{"compound": "Ge segregant at the Σ11 (113)[1-10] STGB in fcc Rh", "system": "most stable site, solute coverage of 1 atom per 0.84 nm²", "method": "DFT (r2SCAN)", "shortest Ge-Rh distance from the solute [Å]": 2.47, "Bader charge of the Ge solute [e]": 0.47, "Voronoi volume of the Ge solute [Å³]": 13.9}